Computed values

[ωB97M-V//ωB97X-D3(BJ)] gaseous SnMeCl2, name: dichloro(methyl)tin (remark: not checked against measurements): first vertical ionization energy = 8.77 eV, adiabatic ionization potential = 7.78 eV, vertical electron affinity (VEA) = 2.42 eV, adiabatic electron affinity EA_ad = 3.13 eV, vertical detachment energy of the anion = 3.56 eV
[ωB97M-V/C-PCM//B3LYP-D4] aqueous cleavage of the Zn-O bond of Zn(OH)(H2O)2-OZn(OH)(H2O)2 (a cluster model of an oxide of In, Ga, Zn or Sn, such as IGZO or ITO) by water, neat H₂O, hydrolytic route, 3 added explicit H₂O (remark: this method missed its lab check; the change with temperature is unreliable; the metal has fewer neighbors than in many solids, so may react far more easily than its film; the metal may hold too few waters; ωB97M-V's barriers on metals are below measured ones; forms with a further bridge, which can be much lower, were left out): log10 of the Eyring rate constant per bond (s⁻¹) in pure water at 80 °C = 7.7, log10 of the Eyring rate constant per bond (s⁻¹) in pure water at 160 °C = 7.7
[r²SCAN with HSE06 band edges] monoclinic Al7 B1 N8 (Cm), As in an interstitial position (As_i), ordered alloy (remark: a lower state may be missing): zero-phonon line for electron capture in charge state +2 = 2.57 eV, lattice reorganization energy λ (e⁻ capture, initial q = +2) = 0.90 eV, ⟨ħω⟩ (e⁻ capture, initial q = +2) = 88 meV, classical NMP barrier (e⁻ capture, initial charge state +2) = 0.77 eV, 300 K emission peak width (FWHM) for capture of a CBM electron by the +2 charge state = 0.69 eV
[PBEsol] antipolar orthorhombic (Pbca) ZrO2 with Sm on 6.25% of the cation sites and compensating vacancies on 1.56% of the O sites, stress-free, one quasi-random Zr30Sm2O63 cell (remark: not checked against measurements): ΔE relative to the polar Pca2_1 phase = -5.7 meV per formula unit